DFT results

rhombohedral Pt4Cu3 in #146, uniaxially strained by -1% along [1-100] / DFT-r2SCAN / density of states within about 0.2 eV of the Fermi level: 0.752 states/eV per atom / energy relative to the unstrained cell: 0.854 meV/atom / uniaxial stress, positive in tension: -1.917 GPa